At the SCAN level, KBa₂VMo₂O₉ [P-3m1, no. 164] shows a formation energy of -2.65 eV per atom.
According to DFT-PBEsol, intermetallic Cu₃Ga [I4/mmm, no. 139] has a G of 43 GPa and a Young's modulus of elasticity of 119 GPa.
According to r²SCAN, Reuss's bound at 300 K, ScCr(BO₃)₂ [R-3, no. 148] has a Reuss bulk modulus KR at 300 K (r2SCAN) of 181.0 GPa.
According to DFT (r2SCAN), MgBe₃Te₄ (magnesium beryllium telluride) [I-42m, no. 121] has a ρ of 4.63 g/cm³, a ΔE vs. competing phases of 49 meV atom⁻¹ and a cohesive energy of the solid of 3.34 eV per atom.
According to HSE06+D3, Ga₂SeS [P6₃mc, no. 186] has a magnetic moment per atom of 0.00 μ_B/atom.
According to r²SCAN's bands fitted to HSE06's (with spin-orbit coupling), Ag₂ZnGeTe₄ [I-4, no. 82] (temperature: 900, bands: hse06, carriers: holes, doping: 19) has an Eg of the adopted band structure in HSE06 with spin-orbit interaction of 0.68 eV.
According to DFT (r2SCAN), Mn5Fe3Si16 [P4/mmm] (remark: the magnetic order is undecided) has a maximum local magnetic moment of 1.31 μB, a Js of 0.09 T, a magnitude of the spin polarisation P at the Fermi energy of 28 % and an energy change from FM to the most stable non-FM ordering of -7 meV per magnetic atom.
According to a learned potential, Reuss's bound at 300 K, on a structure that the potential relaxed and DFT didn't, intermetallic Ca₄PtGa₁₂ [Im-3m, no. 229] has a Reuss bulk modulus at 300 K from a machine-learning interatomic potential of 57.7 GPa.
At the hybrid DFT (HSE06) level, NbV₃Co₄Si₄ (niobium vanadium cobalt silicide) [P-43m, no. 215] shows a calculated lowest direct bandgap of 1.77 eV.
According to DFT (r2SCAN), ZnBe₃₁O₃₂ (zinc beryllium oxide) [P3m1, no. 156] has a magnetic moment per atom of 0.00 μ_B/atom.
According to DFT-PBEsol, KZnGaAl₂P₄ [P3m1, no. 156] has a ρ of 3.06 g/cm³ and a ΔE vs. competing phases of 45 meV atom⁻¹.
According to DFT (r2SCAN), Ta₂IrB₂ (tantalum iridium boride) [P4/mbm, no. 127] has a formation energy of -0.76 eV per atom.